DFT results

hydroxylated alpha-phase Al2O3 (0001) with 15.3 × 10¹⁴ bridging OH groups per cm², O atom (in a molecule with no bond to the surface; bonded to H and C; accepting an H bond from O, donating an H bond to O) of intact adsorbed 2,2,6,6-tetramethyl-3,5-heptanedione (enol), coverage 0.73 per nm² | PBEsol ΔSCF on r2SCAN+rVV10 geometries (remark: not checked against measurements) | core-level O 1s binding-energy shift (relative to O bonded to H and C in gaseous Hthd) -0.27 eV
a-InGaZnO4 model prepared by cooling at 3 K/ps, hydroxyl's O at interstitial H (charge +1) | r2SCAN ΔSCF (remark: a learned potential made the glass; without the cell's charged background, about 0.2 eV higher per unit of positive charge; some sites include a lasting rearrangement of the glass) | ΔEB(O 1s) relative to the O average in the defect-free film (mean of 33 sites) 1.26 eV | O 1s binding energy minus its mean over O atoms in the defect-free film, lowest of 33 sites 0.74 eV | O 1s core-level shift (CLS) from the mean O 1s BE of the defect-free film, maximum across 33 sites 1.81 eV | ΔEB(O 1s) relative to the O average in the defect-free film (mean of the 3 sites coordinated to 2 In) 1.10 eV | average O 1s BE shift for the 5 sites with 2 In and 1 Zn nearest neighbors (vs. the O mean in the defect-free film) 1.53 eV | average O 1s BE shift for the 4 sites with 1 In and 1 Ga nearest neighbors (vs. the O mean in the defect-free film) 1.07 eV